| Compound | Symmetry | System | measured | Method | Remark | CBM effective mass [m0] |
|---|---|---|---|---|---|---|
| Cd3 S1 Se2 Te3 Zn3 | Cm | - | - | DFT-PBEsol | - | 0.06 |
| Ag1 F4 Sc1 | P2₁/c | - | - | AM05 | - | 0.62 |
| Au1 Cd1 K1 S2 | P2/c | - | - | DFT-HSE06 | - | 0.41 |
| Br2 I2 K2 Te1 | Fmmm | - | - | AM05 | - | 0.46 |
| AgHg2GaSe4 | I-42m | - | - | DFT-HSE06 | - | 0.05 |
| As2 Se3 | P-3m1 | - | As2 Se3 (phase not stated): electron mass 0.36 m_e | HISS | - | 0.15 |
| S4 Te1 Zr1 | P2/m | - | - | EV93 | doubtful | 0.72 |
| Pt1 S6 Sn1 Ti1 | R3 | two-dimensional structure, 2 layers | - | HSEsol | - | 0.96 |